r2SCAN+rVV10 gives Sn2TaO2F5 in P-1 (no spin) a density of 5.45 g/cm³ and a cohesive energy of 5.25 eV/atom.

r2SCAN+rVV10 gives trigonal CaMn2P2 in P-3m1, no. 164 a volume of 19.3 Å³ per atom.

PBEsol+U+V predicts that cubic K3FeF6 in Fm-3m, no. 225 has a d share of the valence-band top by PBEsol+U+V of 27 %, a mean U by linear response of 4.67 eV and a mean V to the ligands by linear response of 1.50 eV.

DFT-PBE predicts that cubic Li3NiAs2 in Pn-3m, no. 224 has a density of 3.95 g/cm³, an energy above competing phases of 213 meV/atom, a cohesive energy of 2.96 eV/atom and a states at Fermi level of 0.56 per eV per atom.